Calculated properties

Within GFN1-xTB (tight binding), Si$_{5}$Ge$_{3}$ (space group P$\bar{4}$3m) ((110)-plane biaxial strain: -1%) is found to have a volume of 22.5 Å³ per atom. PbSbAsO$_{6}$ (space group P$\bar{3}$1c) ((0001)-plane biaxial strain: +1.2%) was studied in DFT-LDA, where its volume equals 13.5 Å³ per atom. Pb$_{2}$CdBr$_{6}$ (lead cadmium bromide) (space group P3m1) was studied in DFT-LDA, where its formation energy equals -1.12 eV per atom. MnCoS (manganese cobalt sulfide) (space group P$\bar{4}$3m) was studied in GGA-PBE, where its computed band gap equals 0.00 eV.